DFT results

Task: estimate the PET-OMat-S (machine-learned potential) result for ScBi2TiO6 (R3).
Answer: atomic volume 13.3 Å^3/atom